Calculated properties

With LC-ωPBE+SOC, we obtain for triclinic Lu₄Zr₃O₁₂ (space group P1) a computed largest energy gap near the Fermi level of 11.54 eV and a computed HOMO-LUMO energy gap ΔEHL of 11.54 eV. Calculations on a Se_S center in tetragonal Mg₂CuGaS₄ (space group I4̄2m) (substitution level 1/16) with PBEsol yield a computed largest energy gap near the Fermi level of 1.536 eV and a computed HOMO-LUMO energy gap ΔEHL of 1.536 eV. Calculations on a Mn_In center in orthorhombic InGeI₃ (space group Cmcm) (substitution level 1/6) with HSE06 yield a computed largest energy gap near the Fermi level of 1.879 eV, a net magnetic moment of the simulation cell (spin only) of 4 Bohr magnetons and a largest local spin magnetic moment μ_spin of 4.616 Bohr magnetons. With GW (G0W0@HSE06), we obtain for wurtzite-stannite Ag₂HgSnS₄ a computed largest energy gap near the Fermi level of 0.934 eV and a computed HOMO-LUMO energy gap ΔEHL of 0.934 eV. When it is measured, the band gap is 1.32 eV (wurtzite-stannite). With HSE06, we obtain for hexagonal alumina (space group P6₃/mmc) a computed largest energy gap near the Fermi level of 6.239 eV and a computed HOMO-LUMO energy gap ΔEHL of 6.239 eV. In experiments on Al2O3 (phase not stated), the band gap is 8.7 eV. Calculations on Pt substituting for V in YVO4 (space group I41/amd) (16.7% Pt) with PBEsol (remark: doubtful) yield a computed largest energy gap near the Fermi level of 0.719 eV. Experiment gives undoped YVO4 (I41/amd) a band gap of 3.8 eV. Calculations on a Pb_Sn center in tetragonal BeAg₂SnSe₄ (space group I4̄2m) (substitution level 1/4) with HSE12 yield a computed largest energy gap near the Fermi level of 0.257 eV and a computed HOMO-LUMO energy gap ΔEHL of 0.257 eV. With HISS, we obtain for tetragonal CsCoC₄O₄ (space group I4̄) a computed largest energy gap near the Fermi level of 5.563 eV and a computed HOMO-LUMO energy gap ΔEHL of 5.563 eV.